Calculated properties

amorphous SiO2 surface with 4.1 OH groups per nm², those unreacted O-H bonds that were held in place (3 per cell) around the step O-H* + Si(nPr)(OMe)3 → O-Si(nPr)(OMe)2* + MeOH, simulation cell of 1.5 nm² by finite-field PBEsol (remark: not checked against measurements; one small patch, and a learned potential made the glass; another conformer than in r2SCAN+rVV10; each bond is taken as a local mode) => summed infrared intensity of their stretches (before the step, field normal to the surface) 24 km/mol
H-terminated Si(110) (one H per surface Si atom), those unreacted Si-H bonds that were held in place (11 per cell) around the step Si-H* + HfCl4 → Si-HfCl3* + HCl, simulation cell of 1.3 nm² by finite-field PBEsol (remark: not checked against measurements; each bond is taken as a local mode) => summed infrared intensity of their stretches (before the step, field normal to the surface) 86 km/mol